Computed values

When orthorhombic Ca1 Cu2 Pt3 (Cmmm) is calculated with r²SCAN, the mean Pt–neighbor distance (6 nearest neighbors) is 2.631 Å.